Computed values

Formula, Space group, System, Theory, Remark, Result
L12 AuPd3, Pm-3m, -, PET-OMat-S (machine-learned potential), -, E_f -0.07 eV per atom
ordered Cd₀.₂₅Hg₀.₂₅Zn₀.₅Te, No. 8, uniaxial strain ∥ [100]: +2%, hybrid DFT (HSE06), -, longest Cd bond length in the first coordination shell 2.855 angstrom; mean lateral strain ε_lat -0.507 %
ZrMoSe₃Te, No. 156, "[11̄00], [0001] shear strain component = +1.5%", DFT (LDA), -, DOS near EF (about ±0.2 eV) 0.352 states/eV per atom
ZrIrBi, No. 216, -, DFT (LDA), -, harmonic mean of the directional hole effective masses 0.226 m_e; shear modulus (VRH average) 64.20 GPa; Young's modulus E in the Hill approximation 169.5 GPa; stiffness matrix element C11 244.0 GPa; stiffness matrix element C12 114.0 GPa
VNbC₂, No. 187, -, hybrid DFT (HSE06), -, atomic volume 11.7 Å³/atom
Cs₂AgBiBr₆, No. 225, -, DFT-PBEsol, -, effective mass of electrons 0.28 m_e
ordered Ti₀.₅Zr₀.₅Se₂, No. 164, -, rVV10, -, lowest zone-centre optic mode frequency (negative when imaginary) 27.51 cm-1
MgGa₂, No. 166, -, DFT-PBEsol, without LO-TO splitting, ω_max(Γ) 276 cm-1
SrAu₃Zn₂, No. 191, -, SevenNet-0 (machine-learned potential), -, shear modulus (VRH average) 19.11 GPa; Young's modulus E in the Hill approximation 53.30 GPa; stiffness matrix element C11 99.79 GPa; stiffness matrix element C12 66.33 GPa; stiffness matrix element C13 75.63 GPa; stiffness matrix element C33 140.7 GPa
Zr₂Nb₂CO₃, No. 65, -, DFT (r2SCAN), -, atomic volume 11.8 Å³/atom
NiCo₂In₃, No. 123, -, HSE12s, -, net spin moment 0.64 μB/atom
SrZrSi₂O₇, No. 63, -, hybrid DFT (HSE06), -, calculated bandgap 6.40 eV
Zr₂NbNi₂, No. 71, -, PET-OMat-S (machine-learned potential), -, E_f -0.24 eV per atom
ZrRu₆P₄, No. 187, -, DFT-PBEsol, -, stiffness matrix element C33 407.7 GPa; stiffness matrix element C44 91.95 GPa; Hill-averaged Poisson ratio 0.321; polycrystalline longitudinal sound velocity 6.766 km s⁻¹; polycrystalline shear wave velocity 3.476 km s⁻¹; elastic Debye temperature θD 487.3 K
Ba2LaZrO6, C2/m, -0.8% uniaxial strain along [010], DFT (r2SCAN), -, lowest zone-centre optic mode frequency (negative when imaginary) 67.44 cm-1
ordered Na₀.₅Li₁.₅SrO₂, No. 8, -, DFT-PBEsol, -, mean clamped-ion dielectric constant 3.432; mean long-wavelength refractive index 1.853
GaSb₃N₃As, No. 156, -, DFT (r2SCAN), -, atomic volume 20.2 Å³/atom
ordered CaS₀.₅Se₀.₅, No. 166, uniaxial strain ∥ [0001]: +0.75%, DFT (r2SCAN), -, mean lateral strain ε_lat -0.191 %
Ag₂NiGeS₄, No. 82, -, DFT (r2SCAN), -, D_calc 4.775 g/cc; average distance from each atom to its closest neighbor 2.313 angstrom; unit-cell parameter a 5.701 angstrom; c-axis lattice parameter 10.17 angstrom; average of the 4 shortest interatomic distances from the Ni site 2.234 angstrom
V₃SnN, No. 221, -, DFT-PBEsol, -, lowest zone-centre optic mode frequency (negative when imaginary) 178.6 cm-1; electron-phonon mass enhancement parameter λ 0.833; electron MFP at room temperature 1.728 nm
cubic MnZrF₆, No. 225, (001)-plane biaxial strain: +1%, PBE0, without LO-TO splitting, ω_max(Γ) 632 cm-1
YRhIn2, Cmcm, +1.6% biaxial strain in the (100) plane, DFT (LDA), -, atomic volume 20.7 Å³/atom
KY2BiO6, R3, at 8 GPa, WC, -, atomic volume 14.5 Å³/atom
Sr₂OI₂, No. 72, "+2% equibiaxial strain in (100), other strain components zero", r2SCAN+D4, -, elastic strain energy 5.771 meV atom⁻¹; mean in-plane stress σ∥ (positive = tensile) 1.388 GPa